First-principles data

When Mg₂₃Ga₆ (space group Fm3̄m, cubic) is calculated with DFT-r2SCAN, the gallium electric field gradient (Vzz) is 1.47 ×10²¹ V/m², the quadrupole asymmetry parameter for gallium is 0.00, the magnitude of the Ga quadrupole coupling constant is 6.09 MHz and the highest nuclear quadrupole resonance frequency of gallium is 3.05 MHz.
When Rh2Pd5Pt5 (space group C2/m) is calculated with DFT-r2SCAN, the D(EF) with spin-orbit interaction is 1.24 per eV per atom.